First-principles data

Task: estimate the PBEsol result for rocksalt gallium monophosphide (Fm3̄m, cubic).
Answer: density of electronic states g(E) within roughly 0.2 eV on either side of the Fermi level 0.531 states/eV per atom and Fermi-surface average of vF 8.355 10⁵ m/s

Q: What does r2SCAN give for MgNb2Ni3 (P4/mmm) (-1.6% biaxial strain in the (001) plane)?
A: The density of electronic states g(E) within roughly 0.2 eV on either side of the Fermi level is 0.628 states/eV per atom, the strain energy is 5.206 meV atom⁻¹ and the ⟨σ∥⟩ (tension positive) is -3.901 GPa.

Task: estimate the mBEEF result for Zr₄V₂C₃ (P31m, trigonal) (at the lattice parameters of Nb₄V₂C₃).
Answer: density of electronic states g(E) within roughly 0.2 eV on either side of the Fermi level 0.657 states/eV per atom

Q: What does optB88-vdW give for ZrRuGa (Imma, orthorhombic)?
A: The density of electronic states g(E) within roughly 0.2 eV on either side of the Fermi level is 0.984 states/eV per atom.

Task: estimate the PBEsol result for Sn₂Si₇C (R3m, rhombohedral) ((0001)-plane biaxial strain: +0.75%).
Answer: density of electronic states g(E) within roughly 0.2 eV on either side of the Fermi level 0.118 states/eV per atom, strain energy 1.254 meV atom⁻¹ and ⟨σ∥⟩ (tension positive) 1.266 GPa

Task: estimate the PBEsol+SOC result for Sn2GePb5 (Pm) (+1.5% biaxial strain in the (001) plane).
Answer: density of electronic states g(E) within roughly 0.2 eV on either side of the Fermi level 0.172 states/eV per atom

Q: What does r²SCAN+SOC give for HfZr₄ (Immm, orthorhombic) ((010)-plane biaxial strain: +2%, cell clamped out of plane)?
A: The density of electronic states g(E) within roughly 0.2 eV on either side of the Fermi level is 0.840 states/eV per atom, the strain energy is 13.32 meV atom⁻¹ and the ⟨σ∥⟩ (tension positive) is 4.418 GPa.

Task: estimate the AM05 result for ε-trinickel nitride.
Answer: density of electronic states g(E) within roughly 0.2 eV on either side of the Fermi level 0.612 states/eV per atom

Q: What does BLYP give for ThCr2Si2-type LaNi₂As₂ ((001)-plane biaxial strain: -0.75%)?
A: The density of electronic states g(E) within roughly 0.2 eV on either side of the Fermi level is 0.559 states/eV per atom.

Q: What does r²SCAN+rVV10 give for vanadium(IV) sulfide (R3m, rhombohedral) (-3.6% strain along the [11̄00] axis, no transverse cell relaxation)?
A: The density of electronic states g(E) within roughly 0.2 eV on either side of the Fermi level is 0.191 states/eV per atom, the Fermi-surface average of vF is 1.727 10⁵ m/s, the spin polarization near EF is -62.34 %, the largest local spin magnetic moment μ_spin is 0.919 μ_B, the strain energy is 13.84 meV atom⁻¹ and the stress along the uniaxial loading direction (positive for tension) is -7.193 GPa.

Q: What does r2SCAN give for TiCo2Ni (P4/mmm) (remark: doubtful)?
A: The density of electronic states g(E) within roughly 0.2 eV on either side of the Fermi level is 0.512 states/eV per atom, the Fermi-surface average of vF is 3.134 10⁵ m/s, the spin polarization near EF is -87.22 % and the largest local spin magnetic moment μ_spin is 1.340 μ_B.

Q: What does PBEsol give for AuCd-type NbPt?
A: The density of electronic states g(E) within roughly 0.2 eV on either side of the Fermi level is 0.835 states/eV per atom and the Fermi-surface average of vF is 4.137 10⁵ m/s.

Task: estimate the PBEsol result for La₂NiZnSi₂ (Pmm2, orthorhombic) (at the lattice parameters of Y₂NiZnSi₂).
Answer: density of electronic states g(E) within roughly 0.2 eV on either side of the Fermi level 0.689 states/eV per atom, polarization-averaged intraband plasma energy 3.011 eV and ρ0λ averaged over transport directions 18.56 10⁻¹⁶ Ω m²

Task: estimate the r2SCAN result for Ir₃NiSi₂ (P4̄m2, tetragonal).
Answer: density of electronic states g(E) within roughly 0.2 eV on either side of the Fermi level 0.535 states/eV per atom, polarization-averaged intraband plasma energy 7.004 eV, intraband plasma frequency ωp (E ∥ ab) 7.176 eV, c-axis Drude plasma frequency 6.648 eV, ρ0λ averaged over transport directions 7.856 10⁻¹⁶ Ω m² and basal-plane resistivity scaling figure of merit (ρ0λ) 7.491 10⁻¹⁶ Ω m²

Q: What does r2SCAN give for Ca₂MgCo₂ (Immm, orthorhombic) (remark: doubtful: it relaxed to a cell whose proportions differ from the given one's by over 8%)?
A: The density of electronic states g(E) within roughly 0.2 eV on either side of the Fermi level is 0.684 states/eV per atom, the spin polarization near EF is -29.45 % and the largest local spin magnetic moment μ_spin is 1.788 μ_B.

Task: estimate the TPSS result for AgSc₄Zr (P4/mmm, tetragonal).
Answer: density of electronic states g(E) within roughly 0.2 eV on either side of the Fermi level 1.501 states/eV per atom